First-principles data

A thin (001)-oriented layer of RhTi (ca. 8 Å thick, outermost rhodium exchanged for iridium) was studied in PBEsol, where its density of states within about 0.2 eV of the Fermi level equals 0.792 states/eV per atom. The (001) surface of WPd4 [I4/m] (5.7 Å film) was studied in r2SCAN+SOC, where its density of states within about 0.2 eV of the Fermi level equals 0.874 states/eV per atom. Within r2SCAN+rVV10, Sn2NiAuBa [#129] (remark: doubtful) is found to have a density of states within about 0.2 eV of the Fermi level of 0.458 states/eV per atom. Within r²SCAN, AlAu2Ti (110) [#123] (8.6 Å thick film) (remark: doubtful) is found to have a density of states within about 0.2 eV of the Fermi level of 0.521 states/eV per atom and a spin polarisation near the Fermi level of 41.59 %. Within vdW-DF3-opt2, Ga4Ag2PdBa [#166] is found to have a density of states within about 0.2 eV of the Fermi level of 0.437 states/eV per atom. Within r2SCAN+rVV10, hexagonal SnNi3 (10-10) (13.6 Å thick film) is found to have a density of states within about 0.2 eV of the Fermi level of 0.875 states/eV per atom. Within r²SCAN, Mg2Pt4Pd2B [I4/mmm] is found to have a density of states within about 0.2 eV of the Fermi level of 0.445 states/eV per atom. A thin (0001)-oriented layer of Zn6CuZr2 (thickness: approx. 11 Å, indexing: ordered cell, substitution: Mg for outermost Zn) was studied in N12, where its density of states within about 0.2 eV of the Fermi level equals 0.897 states/eV per atom. Within PBEsol, RuNiLaBaO6 [#82] is found to have a density of states within about 0.2 eV of the Fermi level of 0.239 states/eV per atom, a spin polarisation near the Fermi level of 68.91 % and a largest spin moment on one atom of 1.615 μB. Within r²SCAN, TaRb2F2Br4 [#12] is found to have a density of states within about 0.2 eV of the Fermi level of 0.487 states/eV per atom. Within HSE06, Ag2PdBa (11-20) [#166] (4.6 Å thick film) is found to have a density of states within about 0.2 eV of the Fermi level of 0.373 states/eV per atom. Within HSE06, Zr3B4 [#71] is found to have a density of states within about 0.2 eV of the Fermi level of 0.324 states/eV per atom. Within r²SCAN, the (11-20) surface of BaMgAuAg [R3m] (7.1 Å film) (remark: doubtful) is found to have a density of states within about 0.2 eV of the Fermi level of 0.514 states/eV per atom. Within PBEsol, a (100) film of CaFeC (about 12 Å thick (on the ordered crystal's own axes), with Cd for the outermost Ca) is found to have a density of states within about 0.2 eV of the Fermi level of 0.515 states/eV per atom. Al2Ni2CoTi (010) [#65] (6.2 Å thick film) was studied in HSE06, where its density of states within about 0.2 eV of the Fermi level equals 0.436 states/eV per atom. RhIrMnHf (110) [#216] (6.6 Å thick film) was studied in HISS, where its density of states within about 0.2 eV of the Fermi level equals 0.336 states/eV per atom and its largest spin moment on one atom equals 4.498 μB. Within r²SCAN, Ru2IrCuAl2 [P4/mmm] is found to have a density of states within about 0.2 eV of the Fermi level of 0.946 states/eV per atom. The (100) surface of GeSiC [I-4m2] (8.3 Å film) was studied in HSE06, where its density of states within about 0.2 eV of the Fermi level equals 0.160 states/eV per atom. Within HSE06, the (010) surface of Hf2ZrTiN2 [Amm2] (15.0 Å film) is found to have a density of states within about 0.2 eV of the Fermi level of 0.468 states/eV per atom. NbSiSe [#129] was studied in HSE06+D3(BJ), where its density of states within about 0.2 eV of the Fermi level equals 0.316 states/eV per atom. Within PBEsol, V5Ti (110) [#12] (10.9 Å thick film) is found to have a density of states within about 0.2 eV of the Fermi level of 1.466 states/eV per atom. The (100) surface of YbMn2Ge2 [I4/mmm] (3.9 Å film) was studied in PBEsol (remark: doubtful), where its density of states within about 0.2 eV of the Fermi level equals 1.264 states/eV per atom and its spin polarisation near the Fermi level equals -23.52 %. PtTi6Te2 (10-10) [#189] (18.7 Å thick film) was studied in PBEsol, where its density of states within about 0.2 eV of the Fermi level equals 1.135 states/eV per atom. ScCoGe [P-62m] was studied in PBEsol, where its density of states within about 0.2 eV of the Fermi level equals 0.563 states/eV per atom, its shear modulus (Hill average) equals 79.09 GPa, its Young's modulus (Hill average) equals 200.9 GPa, its elastic constant C11 equals 239.0 GPa, its elastic constant C12 equals 85.47 GPa and its elastic constant C13 equals 112.3 GPa.